DFT results

compound & symmetry & theory & remark & relative energy E_rel (reference: C2/m ordering) [meV/atom] \\
\hline
ScInN2 & C2 & WC & doubtful: it includes the strain energy of another functional's geometry & 1.396 \\